Computed values

PBEsol gives ScCu2InO4 (scandium copper indium oxide) (space group P-3m1) (uniaxially strained by +2% along [1-100]) (remark: doubtful) a hole conductivity effective mass (directional harmonic mean) of 1.445 m_e.
LDA gives ordered CdS0.75Te0.25 (space group Cm) a hole conductivity effective mass (directional harmonic mean) of 0.234 m_e.
PBE+D3(BJ) predicts that ordered WSe1.25Te0.75 (space group Cm) ([001] axis strained by +1.5%, remaining dimensions unchanged) has a hole conductivity effective mass (directional harmonic mean) of 0.976 m_e, an energy difference ΔE with respect to the unstrained lattice of 2.549 meV per atom and a uniaxial stress (+ tensile, − compressive) of 2.477 GPa.
r2SCAN+rVV10 gives ordered Sn0.5Si0.5S2 (space group P-4m2) a hole conductivity effective mass (directional harmonic mean) of 1.053 m_e, a Hill shear modulus of 17.90 GPa, a modulus of elasticity (Hill average) of 45.37 GPa, a second-order elastic constant C11 of 142.9 GPa and a second-order elastic constant C12 of -2.35 GPa.
r²SCAN gives a 2D form of SnBiSbS4 (remark: doubtful) a hole conductivity effective mass (directional harmonic mean) of 0.923 m_e.
optB86b-vdW predicts that ordered In0.5Ga0.5S (space group P-6m2) has a hole conductivity effective mass (directional harmonic mean) of 0.364 m_e.
r²SCAN predicts that a sheet of SnPt2S2Te3Se (+1.2% uniaxial strain along a shortest lattice vector) has a hole conductivity effective mass (directional harmonic mean) of 0.863 m_e, an energy difference ΔE with respect to the unstrained lattice of 1.274 meV per atom and a uniaxial stress (tension positive) of 0.835 N/m.
r²SCAN gives YAlGa2N4 (yttrium aluminum gallium nitride) (space group I-4) (uniaxially strained by +1.6% along [001]) a hole conductivity effective mass (directional harmonic mean) of 1.808 m_e, an energy difference ΔE with respect to the unstrained lattice of 0.848 meV per atom and a uniaxial stress (+ tensile, − compressive) of 1.429 GPa.
GFN1-xTB (tight binding) predicts that α-Si3N4 (-1.5% biaxial strain parallel to (11-20), zero out-of-plane strain) (remark: doubtful) has a hole conductivity effective mass (directional harmonic mean) of 2.381 m_e.
revPBE+D3(BJ) predicts that Si2GeO6 (space group C2) ((001) in-plane biaxial strain of +2.25%) (remark: doubtful) has a hole conductivity effective mass (directional harmonic mean) of 3.153 m_e.
PBE gives α-cristobalite-like CO2 a hole conductivity effective mass (directional harmonic mean) of 1.465 m_e, a Hill shear modulus of 133.1 GPa, a modulus of elasticity (Hill average) of 295.1 GPa, a second-order elastic constant C11 of 325.1 GPa, a second-order elastic constant C12 of 22.79 GPa and a second-order elastic constant C13 of 58.95 GPa. Measurements on CO2 (solid, Pa-3) find a Young's modulus of 13.12 GPa (80 K).
PBEsol gives TiSiO4 (space group P2) ((001) in-plane biaxial strain of -1.5%) (remark: doubtful) a hole conductivity effective mass (directional harmonic mean) of 2.335 m_e.
r²SCAN predicts that a 2D form of ordered InCl0.5Br0.5 (biaxial in-plane strain ε = +2%) has a hole conductivity effective mass (directional harmonic mean) of 0.618 m_e, an energy difference ΔE with respect to the unstrained lattice of 1.877 meV per atom and a mean in-plane 2D stress (positive = tensile) of 0.350 N/m.
LDA predicts that ZrO2 (zirconium oxide) (space group P4_2/nmc) (remark: doubtful) has a hole conductivity effective mass (directional harmonic mean) of 1.589 m_e.
LDA gives AlN (aluminum nitride) (space group P6_3/mmc) a hole conductivity effective mass (directional harmonic mean) of 1.872 m_e.
PBE predicts that BeCdZnTe3 (beryllium cadmium zinc telluride) (space group P3m1) has a hole conductivity effective mass (directional harmonic mean) of 0.257 m_e.
LDA predicts that Mg2CdO3 (magnesium cadmium oxide) (space group C2/m) (+1.5% biaxial strain parallel to (100), zero out-of-plane strain) has a hole conductivity effective mass (directional harmonic mean) of 1.786 m_e, an energy difference ΔE with respect to the unstrained lattice of 5.510 meV per atom and a mean in-plane stress (negative in compression) of 5.425 GPa.
r²SCAN predicts that monoclinic TaLaO4 has a hole conductivity effective mass (directional harmonic mean) of 1.969 m_e.
r²SCAN predicts that SnWO5 (tin tungsten oxide) (space group Cm) (pressure: 5 GPa) has a hole conductivity effective mass (directional harmonic mean) of 5.132 m_e.
PBE+D3 gives α-AlNaO2 (uniaxially strained by -1% along [1-100]) (remark: doubtful) a hole conductivity effective mass (directional harmonic mean) of 1.055 m_e.
r2SCAN+D3(BJ) predicts that CdCsIBr2 (space group P4/mmm) has a hole conductivity effective mass (directional harmonic mean) of 0.717 m_e.
PBE gives MgCdSn2O6 (space group R3) a hole conductivity effective mass (directional harmonic mean) of 2.336 m_e.
PBEsol predicts that 24R-ZnS (space group R3m) (+2% uniaxial strain along [0001]) has a hole conductivity effective mass (directional harmonic mean) of 0.406 m_e, an energy difference ΔE with respect to the unstrained lattice of 2.718 meV per atom and a uniaxial stress (+ tensile, − compressive) of 2.436 GPa. As measured, unstrained ZnS (phase not stated) has a hole mass of 0.59 m_e.
PBE predicts that a 2D form of BiSbSe3 has a hole conductivity effective mass (directional harmonic mean) of 0.580 m_e.
mBJ predicts that Hf2GeSiO8 (space group C2/m) has a hole conductivity effective mass (directional harmonic mean) of 2.034 m_e.
r²SCAN predicts that HfO2 (space group P42/nmc) (+1.5% biaxial strain in the (001) plane) (remark: doubtful) has a hole conductivity effective mass (directional harmonic mean) of 1.696 m_e.
PBE gives SnGeSi2O8 (space group C2) a hole conductivity effective mass (directional harmonic mean) of 3.663 m_e.
PBEsol gives CaSrSn2O6 (calcium strontium tin oxide) (space group P4/mmm) (pressure: 1.5 GPa) (remark: doubtful) a hole conductivity effective mass (directional harmonic mean) of 0.995 m_e.
PBEsol+D3 predicts that Sn3N4 (tin nitride) (space group I-43d) has a hole conductivity effective mass (directional harmonic mean) of 0.856 m_e, a Hill shear modulus of 30.74 GPa, a modulus of elasticity (Hill average) of 81.49 GPa, a second-order elastic constant C11 of 93.18 GPa and a second-order elastic constant C12 of 70.21 GPa. Experimentally, Sn3N4 (γ, spinel, Fd-3m) has a shear modulus of 64 GPa (nanoindentation).
LDA predicts that cubic PbRbI3 (space group Pm-3m) has a hole conductivity effective mass (directional harmonic mean) of 0.082 m_e, a Hill shear modulus of 7.65 GPa, a modulus of elasticity (Hill average) of 20.35 GPa, a second-order elastic constant C11 of 50.51 GPa and a second-order elastic constant C12 of 4.79 GPa.
LAK gives LiLu4AlS8 (lithium lutetium aluminum sulfide) (space group F-43m) a hole conductivity effective mass (directional harmonic mean) of 0.653 m_e.
PBE predicts that InScO3 (indium scandium oxide) (space group R3c) (pressure: 20 GPa) (remark: doubtful) has a hole conductivity effective mass (directional harmonic mean) of 2.058 m_e.